Computed values

At the HSE06 hybrid DFT level, Pb2CdO2ICl [Cm] (remark: doubtful: it includes the strain energy of another functional's geometry) shows an energy of mixing from Pb2CdO2Cl2 and Pb2CdO2I2 in the C2/m structure of 8.786 meV/atom.